According to rev-vdW-DF2, CoI adsorbed on the Al/Co termination of CoAl(110) (remark: the program warned about an electronic state) has a net atoms-in-molecules (AIM) charge of the adsorbate of -0.74 e, a ΔΦ (after minus before adsorption) at one adsorbate per 0.91 nm² of -0.44 eV and a wavenumber of the stiffest harmonic adsorbate mode of 210 cm⁻¹.